Computed values

compound; symmetry; case; method; remark; result
the gas-phase dissociative ionization e⁻ + RuCl(CO) → RuCl + CO⁺ + 2 e⁻; -; -; PBE0-D3(BJ)//ωB97X-D3(BJ); "not checked against measurements; a ground state's spin is unsure"; thermochemical threshold energy at 0 K 15.99 eV
an O vacancy near the interface of amorphous Al2O3 on amorphous SiO2; -; 0.5 Å into the amorphous Al2O3 from interface 2, at a site bonded to 3 Al; HSE06; "one site in one model; a metastable level; includes a wider rearrangement of the stack; not converged with the cell's size; a lower structure may be missing; this method missed its lab check"; "transition level above valence band of amorphous Al2O3 (+2/+1) 3.93 eV; transition level below conduction band of amorphous Al2O3 (+2/+1) 1.51 eV; transition level above valence band of amorphous SiO2 (+2/+1) 4.41 eV; transition level below conduction band of amorphous SiO2 (+2/+1) 3.06 eV"
cubic indium(III) oxide; -; In-site Y, In site with C2 symmetry, neutral charge state; HSE06; -; "distance from Y to O (the 2 nearest O) 2.20 Å; stretching force constant between Y and O (the 2 nearest O) 5.7 eV/Å²; distance from Y to O (the 3rd to 4th nearest O) 2.25 Å; stretching force constant between Y and O (the 3rd to 4th nearest O) 4.6 eV/Å²; distance from Y to O (the 5th to 6th nearest O) 2.29 Å; stretching force constant between Y and O (the 5th to 6th nearest O) 3.3 eV/Å²"
the aqueous cleavage of the Si-C bond of Si(CH2SiH3)(OH)2-CH2SiH3 (a cluster model of SiC or SiCO) by HF; -; 3 further explicit waters, etchant at 1 mol/L, dissociative path; ωB97M-V/SMD//B3LYP-D4; "this method missed its lab check; no saddle was found, so a constrained structure stands in for it"; electronic energy of the third transition state relative to the separated reactants (Si-F forms and 3 H transfers) 80.6 kJ/mol
asymmetric 51.7° grain boundary (6 -8 5)/(2 0 -1) (Σ25) in L12 Al3Sc; -; -; RPBE; not checked against measurements; grain boundary energy 0.92 J/m²
bare W(110) surface; -; "surface W atom (bonded to 10 W, and to N of the adsorbate; 0.1 Å above the adsorbate-free surface's top heavy atom) beside intact adsorbed pyrrole, adsorbate coverage of 0.88 per nm²"; RPBE ΔSCF on r2SCAN+rVV10 geometries; its lab check passed, but had no case like this; "core-level W 4f7/2 binding energy (from the Fermi level, calibrated to one measured line) 31.43 eV; core-level W 4f7/2 binding-energy shift (relative to the substrate's own line) 0.04 eV"
α-Si3N4; P31c; interstitial Zn; HSE06; "a lower state may be missing; the guest may have taken a host atom's site; a further charge may be stable; the carriers may be the host's own; a charge may not be stable; this method missed its lab check"; lowest stable charge -4 e
dissociation step Mo(NH₂)(CO)₅(ad) → Mo(CO)₅(ad) + NH₂(ad) on β-Mo₂N(001) with mixed Mo/N termination; -; -; harmonic transition-state theory on r2SCAN+rVV10//rev-vdW-DF2; the same calculation in rev-vdW-DF2 missed its lab check on barriers; "log10 of the forward rate constant in s⁻¹ (200 °C) 1.4; log10 of the forward rate constant in s⁻¹ (300 °C) 3.6; log10 of the forward rate constant in s⁻¹ (400 °C) 5.2; log10 of the backward rate constant in s⁻¹ (300 °C, per site at unit coverages) -8.7"